Simulation summary

Formula  Case  Functional  Remark  Harmonic wavenumber [cm-1]
α-cristobalite SiO2(101) slab bearing 4.9 single silanols (≡Si-OH) per square nanometer of surface  gain peak (mostly the O-H stretch of OH bonded to Hf; the lower in wavenumber of 2 such) in the infrared difference spectrum (after less before, reacting groups only, field normal to the surface, 20 cm-1 line width) of the step O-HfCl2(OH)* + H2O → O-HfCl(OH)2* + HCl (earlier: HfCl4 binds at O-H and loses Cl as HCl, then H2O replaces the grafted group's Cl with OH, releasing HCl), slab model with a cell area of 1.6 nm²  r²SCAN+rVV10  such values missed their lab check in r2SCAN+rVV10; the product may have lower forms  3817